Calculated properties

HSE06 at r2SCAN's lattice predicts that the carbon interstitial next to substitutional tin in diamond cubic Si [Fd-3m] (defect charge 0, Cs point symmetry) has an average C–Si bond length (3 bonds of the defect C, 64-site supercell, single k-point) of 1.766 angstrom.
HSE06 at r2SCAN's lattice gives a substitutional carbon impurity at the nitrogen site in sinoite (Si₂N₂O) (defect charge 0, C1 point symmetry) a mean C–Si distance (defect C to 3 Si neighbours) of 1.806 angstrom.
r²SCAN gives C on O's site next to interstitial Na in α-quartz SiO2 [P3221] (charge -1, C1 symmetry) a mean C–Si distance (defect C to 3 Si neighbours) of 1.750 angstrom and a total magnetic moment (spin contribution) of 0 μ_B.